Formula, Space group, Case, Functional, Remark, Result
(100) Mg5S4Se surface, "I4/mmm, #139", 7.4 Å thick, rSCAN, -, CBM depth below vacuum 3.29 eV
LaNiAuSn2, "Cmme, #67", "point defect As_Sn (5-fold site), 1 out of 12", HSE06, -, energy of substitution -0.22 eV
(11-20) Fe2Co2PtNi surface, "P-3m1, #164", 8.1 Å thick, r2SCAN, -, electron work function 4.93 eV
ZnGa2SSe3, "P1, #1", -, HSE06, -, calculated maximum bandgap in the neighbourhood of the Fermi energy 2.701 eV; calculated HOMO-LUMO energy gap ΔEHL 2.701 eV
Nb10Ga6C, "P-31m, #162", "point defect Sn_Ga, 1 out of 12", r2SCAN+SOC, doubtful: it includes the strain energy of another functional's geometry, energy of substitution 0.64 eV
Sc4InSnC2, "P-6m2, #187", -, SevenNet-0 (machine-learned potential), without LO-TO splitting, maximum zone-center phonon frequency (no LO-TO splitting) 437 cm⁻¹
TaRh6Pt5, "Cmmm, #65", -, PBEsol, -, D(E) averaged from about 0.4 eV below to about 0.4 eV above EF 1.153 states/eV per atom; Hill-averaged shear modulus GH 139.4 GPa; E_VRH 360.2 GPa; isotropic Poisson ratio (VRH) 0.292; longitudinal wave velocity of the polycrystalline aggregate 5.273 km/s; transverse elastic wave velocity in the polycrystal 2.857 km/s
GaAlSeS, "P3m1, #156", "neutral point defect V_S, vs. pure elements, 36 atoms/cell", r2SCAN+D3(BJ)+SOC, doubtful: it includes the strain energy of another functional's geometry, formation energy 4.43 eV
La2PdCu3As4, "C222, #21", "point defect Li_Cu (4-fold site), 1 out of 9", HSE06, -, D(E) averaged from about 0.4 eV below to about 0.4 eV above EF 0.176 states/eV per atom
Sr2Au4ZnGe3, "P-4m2, #115", "neutral point defect Ge_i, 30 atoms per supercell", r2SCAN+SOC, -, D(E) averaged from about 0.4 eV below to about 0.4 eV above EF 0.344 states/eV per atom
(11-20) ZrTa2WC4 surface, "R3m, #160", 7.9 Å thick, r2SCAN+D3(BJ)-ATM, -, electron work function 3.76 eV
RuNiGe4, "I4/mcm, #140", -, PBEsol, -, C33 287.6 GPa; C44 36.47 GPa; isotropic Poisson ratio (VRH) 0.330
(010) Ga3NAsSb surface, "Cm, #8", 5.7 Å thick, PBEsol, -, ionisation energy 5.04 eV
alpha-TeO2, P41212, "Y substituting for Te, 1 in 8", WC, doubtful: it includes the strain energy of another functional's geometry, energy of substitution -5.61 eV
Ag3Cu4, "R3, #146", "point defect Pd_Cu (site 1 of 2), 1 out of 16", r2SCAN, -, D(E) averaged from about 0.4 eV below to about 0.4 eV above EF 0.277 states/eV per atom
Nb3SeS, "Cmcm, #63", -, r2SCAN+D3(BJ), -, calculated energy band gap 0.00 eV
Sc3P2Bi, "P63/mmc, #194", -, r2SCAN, -, D(E) averaged from about 0.4 eV below to about 0.4 eV above EF 0.357 states/eV per atom
La6In2CO, "Fm-3m, #225", "point defect Sc_In, 1 out of 8", LDA, -, D(E) averaged from about 0.4 eV below to about 0.4 eV above EF 0.707 states/eV per atom
Mg7In4Sn, "P-3m1, #164", "neutral point defect V_In (site 1 of 2), 48 atoms per supercell", LDA, -, D(E) averaged from about 0.4 eV below to about 0.4 eV above EF 0.381 states/eV per atom
(110) BaCu4P2 surface, "C2/m, #12", 3.8 Å thick, PET-OMat-S (machine-learned potential), -, surface formation energy 0.86 J m⁻²
In3Ga2AlSb6, Pm, -, HSE06, -, calculated maximum bandgap in the neighbourhood of the Fermi energy 0.615 eV; calculated HOMO-LUMO energy gap ΔEHL 0.615 eV
Pd3S, "Cmcm, #63", "point defect Bi_Pd (9-fold site), 1 out of 24", r2SCAN+SOC, -, D(E) averaged from about 0.4 eV below to about 0.4 eV above EF 0.514 states/eV per atom
(11-20) LiSn3BiTe5 surface, "R3m, #160", 6.6 Å thick, HSE06, -, calculated energy band gap 0.75 eV
FrYO2, P63/mmc, "neutral O interstitial, 32-atom cell", rVV10, -, net spin magnetisation per cell 1.995 Bohr magnetons; largest local spin magnetic moment μ_spin 0.788 Bohr magnetons